Computed values

r2SCAN+rVV10 run on Sc₃C₂Sb (P6₃/mmc, no. 194), neutral vacancy on the carbon sublattice (V_C), 36-atom cell finished: density of states N(E) averaged over approximately EF ± 0.4 eV = 0.356 states/eV per atom